DFT results

With harmonic transition-state theory on r²SCAN+rVV10//rev-vdW-DF2, we obtain for the reaction MoHCp(CO)2* → MoH(CO)2* + (Cp)* on Mo(110) (remark: the same calculation in rev-vdW-DF2 missed its lab check on barriers; a lower path, on which other bonds change too, may exist; DFT didn't follow the whole path) a log10 of the forward rate constant in s⁻¹ at 200 °C of -8.0, a log10 of the forward rate constant in s⁻¹ at 300 °C of -4.2, a log10 of the forward rate constant in s⁻¹ at 400 °C of -1.5 and a log10 of the reverse rate constant in s⁻¹ at 300 °C, per site at unit coverages of -3.7.

Calculations on Ti(N(CH<sub>3</sub>)<sub>2</sub>)* → Ti* + N(CH<sub>3</sub>)<sub>2</sub>* on Ti<sub>5</sub>Si<sub>3</sub>(0001) (mixed Si/Ti termination) with harmonic transition-state theory on RPBE//rev-vdW-DF2 (remark: the program warned about an electronic state; its magnetic state may differ from rev-vdW-DF2's) yield a log10 of the forward rate constant in s⁻¹ at 200 °C of 6.5, a log10 of the forward rate constant in s⁻¹ at 300 °C of 7.6 and a log10 of the forward rate constant in s⁻¹ at 400 °C of 8.4.

With harmonic transition-state theory on rev-vdW-DF2, we obtain for the reaction CH3OH* → CH3O* + H* on Rh(111) (remark: this method missed its lab check on barriers) a log10 of the forward rate constant in s⁻¹ at 200 °C of 6.1, a log10 of the forward rate constant in s⁻¹ at 300 °C of 7.2, a log10 of the forward rate constant in s⁻¹ at 400 °C of 8.0, a log10 of the reverse rate constant in s⁻¹ at 300 °C, per site at unit coverages of 5.2 and a log₁₀ of the surface reaction probability per collision from the gas phase at 300 °C of -3.5.

Calculations on the surface reaction AlH<sub>2</sub>_ads → AlH_ads + H_ads on Al<sub>3</sub>Sc(111), Al/Sc termination with harmonic transition-state theory on r²SCAN+rVV10//rev-vdW-DF2 (remark: the same calculation in rev-vdW-DF2 missed its lab check on barriers) yield a log10 of the forward rate constant in s⁻¹ at 200 °C of 9.8, a log10 of the forward rate constant in s⁻¹ at 300 °C of 10.4, a log10 of the forward rate constant in s⁻¹ at 400 °C of 10.8 and a log10 of the reverse rate constant in s⁻¹ at 300 °C, per site at unit coverages of 8.3.

With harmonic transition-state theory on rev-vdW-DF2, we obtain for the reaction Ru(tmm)* → Ru(CH2C(CH)CH2)* + H* on Al-terminated RuAl(100) (tmm: trimethylenemethane) (remark: this method missed its lab check on barriers; the barrier may be too low, as DFT didn't follow the whole path) a log10 of the forward rate constant in s⁻¹ at 200 °C of -4.0, a log10 of the forward rate constant in s⁻¹ at 300 °C of -1.1, a log10 of the forward rate constant in s⁻¹ at 400 °C of 0.9 and a log10 of the reverse rate constant in s⁻¹ at 300 °C, per site at unit coverages of 4.6.

With harmonic transition-state theory on rev-vdW-DF2, we obtain for the CH<sub>3</sub>NC(CH<sub>3</sub>)NCH* ⟶ CH<sub>3</sub>NC(CH<sub>3</sub>)N* + CH* dissociation on the mixed Ru/Si-terminated (110) facet of RuSi (CsCl type) (remark: this method missed its lab check on barriers) a log10 of the forward rate constant in s⁻¹ at 200 °C of 3.2, a log10 of the forward rate constant in s⁻¹ at 300 °C of 4.9, a log10 of the forward rate constant in s⁻¹ at 400 °C of 6.1 and a log10 of the reverse rate constant in s⁻¹ at 300 °C, per site at unit coverages of 5.4.

Calculations on the reaction cyclo[C(CCH3)CCHCHCH]* → cyclo[C(CCH3)CCCHCH]* + H* on Ni/Si-terminated NiSi(111) with harmonic transition-state theory on optB88-vdW//rev-vdW-DF2 (remark: the same calculation in rev-vdW-DF2 missed its lab check on barriers) yield a log10 of the forward rate constant in s⁻¹ at 200 °C of 6.2, a log10 of the forward rate constant in s⁻¹ at 300 °C of 7.4, a log10 of the forward rate constant in s⁻¹ at 400 °C of 8.2 and a log10 of the reverse rate constant in s⁻¹ at 300 °C, per site at unit coverages of 2.6.

With harmonic transition-state theory on optB88-vdW//rev-vdW-DF2, we obtain for the reaction Al(CH3CH(CH2)CH3)2(hfac)* → Al(CH3CH(CH2)CH3)(hfac)* + CH3CH(CH2)CH3* on Al-terminated θ-CuAl2(001) (hfac: hexafluoroacetylacetonate) (remark: the same calculation in rev-vdW-DF2 missed its lab check on barriers; further bonds break past the saddle) a log10 of the forward rate constant in s⁻¹ at 200 °C of 7.4, a log10 of the forward rate constant in s⁻¹ at 300 °C of 8.4, a log10 of the forward rate constant in s⁻¹ at 400 °C of 9.2, a log10 of the reverse rate constant in s⁻¹ at 300 °C, per site at unit coverages of 4.4 and a log₁₀ of the surface reaction probability per collision from the gas phase at 300 °C of 0.0.